Simulation summary

amorphous Al2O3 carrying chemisorbed O-Ru(C6H6)(chd·H)* (from Ru(C6H6)(chd) + O-H*, H added to chd), 7.2 OH per nm², reaction Ru(C6H6)(chd·H)* + H2 → Ru(chd·H)(H2)* + C6H6 (with the co-reactant's H-H bond parted), 1.11 nm² periodic slab model by ωB97M-V//r²SCAN+rVV10 (remark: not checked against measurements; one patch of a glass that a learned potential made; the slab has a lower form) => reaction energy from the separated reactants to the separated products 0.83 eV
methylated amorphous SiO2 (a model of SiOCH), with 2.8 Si-CH3 and 1.4 OH per nm², reaction Ru(tmm)(CO)3 → Ru(tmm)(CO)2* + CO (Ru(tmm)(CO)3 = tricarbonyl(trimethylenemethane)ruthenium) at a full inhibitor layer of 1,3-diisopropylimidazol-2-ylidene (bound by IiPr + H* → C9H17N2*; 0.7 per nm²), 1.45 nm² cell by r²SCAN+rVV10 (remark: not checked against measurements; one patch of a glass that a learned potential made; the slab may have a lower form) => energy change of reaction from isolated reactants to adsorbed products 0.22 eV, reaction energy from the separated reactants to the separated products 0.37 eV
bare TiN(100) surface, reaction [C6H5O3P]H* + MoCl5 → [C6H5O3P]MoCl4* + HCl at a full inhibitor layer of phenylphosphonic acid (bound by PhPO3H2 → PC6H6O3* + ½ H2; 4.5 per nm²), less one molecule per cell,, 1.78 nm² periodic slab model by optB88-vdW//r²SCAN+rVV10 (remark: not checked against measurements) => energy change of reaction from isolated reactants to adsorbed products 0.20 eV, reaction energy from the separated reactants to the separated products 0.10 eV
clean Mo(110) surface, reaction MoO2Cl2 → MoO2Cl* + Cl* at a full inhibitor layer of pinacolborane (bound by HBpin → BC6H12O2* + ½ H2; 2.6 per nm²), less one molecule per cell,, 1.54 nm² periodic slab model by rev-vdW-DF2//r²SCAN+rVV10 (remark: not checked against measurements) => energy change of reaction from isolated reactants to adsorbed products -5.21 eV